Simulation summary

LaPdPtGe2 (P4/nmm) by r2SCAN meta-GGA => R(450 nm) 42 %, R(550 nm) 43 %, R(633 nm) 52 %, R(650 nm) 53 %
rubidium dimolybdate (Ama2, #40) by r2SCAN meta-GGA => pressure coefficient of the band gap dE_g/dP 35.4 meV/GPa, calculated band-gap deformation potential dE_g/d ln V -0.99 eV, calculated a_V (lowest direct gap) -0.91 eV, modulus of hydrostatic compression 28.0 GPa
La5CO4 (I4/m) by r2SCAN meta-GGA => plasma frequency 4.99 eV, square root of the mean-square Fermi velocity 7.04 ×10⁵ m/s, product of electrical resistivity ρ and carrier mean free path λ 14.2 ×10⁻¹⁶ Ω m², lowest plasma frequency ω_p 4.84 eV, largest principal plasma frequency 5.29 eV, electrical resistivity times electron mean free path (ρ·λ) for transport along the best axis 12.7 ×10⁻¹⁶ Ω m²
HfPTe (Immm, #71) by r2SCAN meta-GGA => Hf 5d orbital occupancy per atom 3.1, normalized first moment of the occupied Hf 5d projected density of states about E_F -3.13 eV, P 3p orbital occupancy per atom 3.5, normalized first moment of the occupied P 3p projected density of states about E_F -3.45 eV, Te 5s orbital occupancy per atom 1.7, normalized first moment of the occupied Te 5s projected density of states about E_F -11.35 eV
Tl3OCl (P63/mmc) by r2SCAN+rVV10 => C11 47.9 GPa, C12 32.8 GPa, C13 14.8 GPa, C33 57.3 GPa, C44 4.4 GPa
SnNpBa2S6 (P2_1/c, #14) by r2SCAN+rVV10 => VB effective density of states at 300 K 9.6e+19 cm^-3, VB1–VB2 splitting in the spin channel of the VBM 0.00 eV, absolute energy difference between the majority- and minority-spin VBMs 0.53 eV
UCe2As2N2 (C2/m, #12) by HSE06 hybrid DFT => calculated minimum vertical gap between the valence and conduction bands 1.15 eV
CoIrGe (Pnma), 193Ir Mössbauer spectrum by r2SCAN meta-GGA => iridium isomer shift referenced to metallic iridium -0.40 mm/s
dibarium ferrite (P4/mmm, #123) by r2SCAN+U => effective mass of holes in the a–b plane 0.88 m_0
Cu4Mg4La5 (I4/m, #87) by r2SCAN meta-GGA => K_0 46 GPa
Ru2Ca2B2C (C2/m, #12) by r2SCAN meta-GGA => distance between the nearest ruthenium and carbon atoms 1.86 Å, distance between the nearest ruthenium and boron atoms 2.07 Å, distance between the nearest calcium and carbon atoms 2.62 Å
CaMn6AlGe5 (Cm) by r2SCAN meta-GGA => distance between the nearest aluminum and germanium atoms 2.48 Å, distance between the nearest manganese and germanium atoms 2.53 Å, distance between the nearest calcium and germanium atoms 2.82 Å
C16H17NO2S (P-1) by r2SCAN+rVV10 => distance between the nearest hydrogen and nitrogen atoms 1.02 Å, distance between the nearest carbon and hydrogen atoms 1.08 Å, nearest-neighbour C–C distance 1.38 Å, distance between the nearest oxygen and sulfur atoms 1.44 Å
apatite-type V3Sr5O12Br by HSE06 hybrid DFT => calculated minimum vertical gap between the valence and conduction bands 5.28 eV, calculated energy gap including spin-orbit interaction 5.23 eV
N2H8Cu3P4O12F4 (P2_1/c, #14) by r2SCAN+U+rVV10 => critical temperature for antiferromagnetic order 3.9 K, mean-field transition temperature T_MF 16 K, Weiss temperature -14 K, magnon energy bandwidth 7.7 meV, maximum magnon velocity 2.5 km s⁻¹
CrAlNiO4 (P4_122, #91) by r2SCAN+U shifted to the HSE06 gap => lowest photon energy with direct absorption coefficient α_dir ≥ 1 μm⁻¹ 5.08 eV, calculated absorption edge offset above E_g 0.13 eV, lowest photon energy with direct absorption coefficient α_dir ≥ 10 μm⁻¹ 5.32 eV, direct contribution to the absorption coefficient at 589 nm 0.00 per μm, theoretical maximum power conversion efficiency of a 0.5 μm thick solar cell from direct absorption 0.0 %
GaZn4Ag2 (C2/m, #12) by r2SCAN meta-GGA (remark: metallic, and in good metals electrons carry most of the heat) => ratio of bulk modulus to shear modulus 2.34, longitudinal sound velocity 4.16 km s⁻¹, transverse wave speed c_T 2.17 km s⁻¹, average sound velocity 2.43 km s⁻¹, characteristic Debye temperature Θ 287 K, κ_min 0.74 W m⁻¹ K⁻¹
KSn3Br7 (C2/m) by HSE06 hybrid DFT => calculated minimum vertical gap between the valence and conduction bands 2.74 eV, calculated energy gap including spin-orbit interaction 2.44 eV, calculated smallest same-k valence-to-conduction gap with SOC 2.67 eV
RuSnSr3O7 (I4mm, #107) by r2SCAN meta-GGA => magnetic moment 0.17 Bohr magnetons per atom
SnBF5 (Cc, #9) by r2SCAN+rVV10 => K_0 21 GPa
Al2BaSe4 (Cccm, #66) by r2SCAN+rVV10 => modulus of the aluminum nuclear quadrupole coupling e²Qq/h 2.66 MHz, highest NQR transition frequency for Al 0.790 MHz
In4Ag6Sr (P-6, #174) by r2SCAN meta-GGA => wavelength of the reflectance dip 520 nm, R_min at the reflectivity dip 59 %
Ti3TaC2N2 (R-3m) by r2SCAN meta-GGA => mean atomic volume 10.1 Å³ per atom
PuTlH2Br8 (P-1, #2) by r2SCAN+rVV10 => magnetic moment 0.00 Bohr magnetons per atom